| compound | space group | functional | remark | compression modulus [GPa] |
|---|---|---|---|---|
| AgLaCaTe3 | P2_1/m | SevenNet-l3i5+D3(BJ) (machine-learned potential) | - | 37 |
| OsCrKO6 | P312 | PBEsol | not the ground state; doubtful | 56 |